formula  space group  method  shear modulus G [GPa]  Young's modulus (Y) [GPa]  Poisson coefficient  calculated density [g/cm3]  incompressibility K [GPa]  universal anisotropy
tetragonal PdPt4Zn5  No. 123  r2SCAN  70.4  188  0.34  14.3  190  0.74
LaNi3Al2  P6/mmm  r2SCAN  61.3  157  0.28  6.53  120  0.07
tetragonal V2NiB2  No. 127  r2SCAN  172  427  0.24  6.53  279  1.0
MgZr6In  Pm-3  r2SCAN  49.6  126  0.27  6.31  92.0  0.27
rhombohedral LaY2Rh9  No. 166  r2SCAN  49.7  136  0.37  9.88  174  2.0
tetragonal MgCuP  No. 129  r2SCAN  49.5  128  0.29  4.40  99.5  1.4
Cu2AlGeTe4  I-42m  r2SCAN+rVV10  15.7  43.0  0.37  5.49  53.3  0.38
tetragonal Hf4NiAs  No. 97  r2SCAN  47.4  128  0.35  12.7  143  0.61
monoclinic PdPt6Zn2  No. 12  r2SCAN  57.0  158  0.38  17.5  225  1.1
Ca6GaN5  P63/mcm  r2SCAN  34.1  89.3  0.31  3.04  78.6  2.2
tetragonal Th2Ga  No. 140  r2SCAN  32.7  85.3  0.30  10.6  72.4  0.36
monoclinic SrYAuTe3  No. 11  r2SCAN+rVV10  15.3  40.6  0.33  6.79  38.7  3.9
Y2PTe  R-3m  r2SCAN+rVV10  51.6  127  0.23  5.44  78.8  0.79
orthorhombic GdNiSn  No. 62  r2SCAN  43.5  113  0.30  8.97  92.0  0.48
orthorhombic Ti2TaPt3  No. 74  r2SCAN  106  275  0.30  15.3  226  0.96
cubic NbCoNi4  No. 216  r2SCAN  118  302  0.27  9.10  223  0.12